First-principles data

* tetragonal BeSO4: HSE calculated Eg 9.10 eV
* NiMn3 in Fm-3m: r²SCAN formation enthalpy -0.12 eV per atom
* Sn2ZnCl6 in C2: r2SCAN+rVV10 magnetization M 0.00 μB/atom
* Nb3Li4O6F3 in P-62m, non-spin-polarized: r²SCAN mean atomic volume 11.1 Å3/atom
* HfZnTeO6 in P42nm: r2SCANh formation enthalpy -2.13 eV per atom
* Sn7Mg in Fm-3m: GGA-PBE B0 46 GPa
* Hg2AgXe2I5 in P1: r2SCAN+D4 mean atomic volume 45.3 Å3/atom
* LiI in Im-3: HSE magnetization M 0.00 μB/atom
* GaMnMg in P21/m: r²SCAN highest magnetic moment on any atom 3.75 Bohr magnetons, saturation magnetisation μ_0M_s 0.00 T, modulus of the electron spin polarization P(EF) 0.0 %, lowest energy among non-FM spin configurations, referenced to FM -85 meV per magnetic atom
* CrAsTe3 in R-3m: r2SCAN+rVV10 (remark: the magnetic order is undecided) magnetization M 0.00 μB/atom
* AlTlI4 in I-42m: GGA-PBE magnetization M 0.00 μB/atom
* U9B2N9 in Cmmm: r²SCAN D_calc 13.65 g/cm^3, E_compound − E_competing phases 18 meV atom⁻¹, cohesive energy of the solid 6.64 eV per atom, density of states at the Fermi energy 0.54 per eV per atom
* Os2YB2 in Fddd: r²SCAN shear modulus 61 GPa, E 166 GPa
* Be5NiCo2 in P4/mmm: r²SCAN (remark: the magnetic order is undecided) highest magnetic moment on any atom 0.15 Bohr magnetons, saturation magnetisation μ_0M_s 0.02 T, modulus of the electron spin polarization P(EF) 8 %, lowest energy among non-FM spin configurations, referenced to FM 2 meV per magnetic atom
* CoSrKF6 in C2/m, element: Co: r2SCAN+U+V (U and V by linear response) maximum local magnetic moment (r2SCAN+U+V) 0.00 Bohr magnetons
* SmKF4 in Pnma: r2SCAN0 D_calc 5.10 g/cm^3, E_compound − E_competing phases -29 meV atom⁻¹
* half-Heusler SnAuMg: the RPA on formation and cohesion (on PBEsol's orbitals) (remark: from white Sn) formation energy E_f at the RPA level -0.46 eV per atom
* Os3ThB2 in P6/mmm, compare: mixture: BEEF-vdW against the same mixture E(compound) − E(competing-phase mixture) in BEEF-vdW 47 meV atom⁻¹
* Sn2Th3C in P4/mbm, non-spin-polarized: r²SCAN D_calc 10.01 g/cm^3, cohesive energy of the solid 5.85 eV per atom, density of states at the Fermi energy 0.527 per eV per atom
* CuLuSe2 in P3m1: r²SCAN D_calc 7.40 g/cm^3, E_compound − E_competing phases 17 meV atom⁻¹, cohesive energy of the solid 4.67 eV per atom; vs experimental value: CuLuSe2 (trigonal, P-3): density = 7.35 g/cm³ (X-ray)
* Ni3SnSi2 in Cmc21: time-dependent LDA TDDFT principal electron energy-loss peak position 19.2 eV
* N2S3O in Cc: r2SCAN+D4 mean atomic volume 19.5 Å3/atom
* Fe4Sr2CP3 in Amm2: r²SCAN magnetization M 0.00 μB/atom
* CsSbTe2 in R-3m: r2SCAN+rVV10 D_calc 5.45 g/cm^3, E_compound − E_competing phases 22 meV atom⁻¹, cohesive energy of the solid 2.77 eV per atom